Calculated properties

akimotoite (MgSiO3) (R-3), (10-11) surface, 15.6 Å film | LDA | VBM depth below vacuum 5.8 eV
MgCd3O4 (Amm2), (0 1 0) slab, 12.9 Å film | r2SCAN | surface energy 0.9 J/m2
Ca2NBr (calcium nitride bromide) (R-3m), neutral bromine self-interstitial, under +2.25% of biaxial strain in the (0001) plane (on the ordered crystal's own axes), 28-atom cell, from the pure elements | r2SCAN (remark: doubtful: it includes the strain energy of another functional's geometry) | energy of formation 2.7 eV
TiSiC2 (P3m1), (11-20) slab, 8.1 Å film | HSEsol | VBM depth below vacuum 4.8 eV
VTiCN (R3m), (11-20) slab, 8.8 Å film | vdW-DF2 (remark: doubtful: it includes the strain energy of another functional's geometry) | surface energy 2.4 J/m2
Hf2VS3Te3 (Cm), sheet, 2 layers | rev-vdW-DF2 (remark: doubtful) | cleavage energy 0.4 J/m2
PdNi4 (C2/m) | PBEsol | net spin moment 0.6 μB/atom
YAuSn (P6_3mc) | PBE | density of states within about 0.2 eV of the Fermi energy 0.147 states/eV per atom
KCaCO3F (P-6m2), neutral vacant oxygen site, 28-atom cell, from the pure elements | PBE | energy of formation 4.6 eV
MoWO6 (P4mm), vanadium dopant on a tungsten site, 1 in 4 | PBEsol (remark: doubtful) | net spin magnetization integrated over the cell 0.104 μ_B | maximum site-projected spin moment 0.009 μ_B
In3Ga2P2As3 (R3m), (11-20) slab, 8.4 Å film | PBE | mean nearest-neighbour distance 2.490 angstrom | film thickness (nucleus to nucleus) 7.229 angstrom | shortest interatomic distance 2.346 angstrom
In4AlGaAs6 (Cm) | r2SCAN | shortest interatomic distance 2.451 angstrom
wurtzite beryllium selenide, (11-20) slab, 3.7 Å film | HSE03 | theoretical minimum direct band gap 4.617 eV [observed: bulk BeSe (zincblende, F-43m): smallest direct gap = 5.5 eV (direct gap at zone centre)]
Mg4SiGe (P4/mmm) | PBE | volume 22 Å³ per atom
Cs2Pb2Cl3Br3 (Amm2) | PBE | volume 39 Å³ per atom
Th2SiGe (Pmc2_1), (0 1 0) slab, 11.7 Å film | r2SCAN | surface energy 1.5 J/m2
Li2MgTl (Fm-3m), Zn substituting for Tl, 25% Zn | rSCAN (remark: doubtful) | density of states within about 0.4 eV of the Fermi energy 0.334 states/eV per atom
SnS2 (stannic sulfide) (Pa-3), (1 1 0) slab, 6.8 Å film | SevenNet-0+D3(BJ) (machine-learned potential) | surface energy 0.2 J/m2
ZrSi5N8 (I-4), vanadium dopant on a silicon site (site 1 of 2), 1 in 10 | HSE06 (remark: doubtful) | theoretical largest gap near E_F 2.234 eV | net spin magnetization integrated over the cell 1 μ_B
MgZnSiO4 (Imma), neutral vacant magnesium site, 28-atom cell | PBE+D3 (remark: doubtful: the moment doesn't fit the electron count, so bands are partly filled on this k-mesh) | net spin magnetization integrated over the cell 1.47 μ_B | maximum site-projected spin moment 0.163 μ_B
AgW (Pm-3m) | PBE (remark: doubtful: it includes the strain energy of another functional's geometry) | alloy formation energy referenced to the Im-3m phases of tungsten and silver 1164 meV/atom
NbWTa2S6Se2 (Pm) | PBE+D3(BJ) | ρ_calc 7.141 g cm⁻³ | mean nearest-neighbour distance 2.462 angstrom | cell parameter a 5.706 angstrom | lattice parameter b 3.292 angstrom | unit cell dimension c 12.24 angstrom | conventional-cell β 90.03 degrees
SnGeO4 (Cmmm) | HSE06 | theoretical electronic band gap 2.8 eV
2H-copper aluminum dioxide, (11-20) slab, 7.1 Å film | RPBE | conduction band minimum below the vacuum level 2.8 eV